Calculated properties

a-HfO2 with OH coverage of 6.7 nm⁻², surface Hf atom (bonded to 6 O, and to O of the adsorbate; 3.3 Å below the adsorbate-free surface's top heavy atom) beside intact adsorbed Co(CO)3(NO), 0.84 nm⁻² coverage by r2SCAN on r2SCAN+rVV10 geometries (remark: one small patch, and a learned potential made the glass; less sure, as electrons probably drifted into a level that the hole pulls down) -> Bader charge of Hf (with the core hole, counting its charge) 2.76 e